When a Zn atom (bonded to 5 O; 3.86 Å from the defect) at an O vacancy (charge +2; the missing O was bonded to 4 Zn; nearest metals Zn at 2.2 Å, Zn at 2.3 Å, Zn at 2.5 Å, Zn at 2.6 Å and Zn at 2.7 Å) in amorphous In-Ga-Zn oxide (In:Ga:Zn = 1:3:6) is calculated with HSE06 on r²SCAN geometries (remark: such values missed their lab check; a learned potential made the glass), the ⁶⁷Zn C_Q is -21.0 MHz.
We ran HSE06 on tetragonal (P42/nmc) ZrO2 with Sc on 3.12% of the cation sites and Cl on 1.56% of the anion sites (stress-free, one quasi-random Zr31ScO63Cl cell) (remark: the same calculation in r2SCAN+rVV10 missed its lab check; the tetragonal cell is distorted, and is tetragonal only on average; functionals disagree widely) and found that its mean static relative permittivity at constant strain is 27.8, its lowest principal static dielectric constant at constant strain is 17.6, its median principal value of the static relative permittivity tensor, constant strain is 32.1 and its highest principal component of the static clamped-strain permittivity is 33.8.
We ran PW6B95-D3(BJ)//ωB97X-D3(BJ) on the reactant-complex minimum on the gas-phase potential energy surface for the oxidative addition RhCl3 + HCl → RhHCl4 (singlet state) (remark: not checked against measurements; a ground state's spin is unsure) and found that its ΔH(298 K) relative to separated reactants is -44.7 kJ mol⁻¹.
We ran PBEsol ΔSCF on r²SCAN+rVV10 geometries on a Si atom (bonded to N and 3 C) of intact adsorbed trimethyl(pyrrolidino)silane on clean TiN(100) (adsorption density 0.86 nm⁻²) (remark: its lab check passed, but had no case like this; the hole is probably overscreened in this small cell) and found that its Si 2p3/2 BE (vs. E_F, one-point calibration to experiment) is 102.28 eV.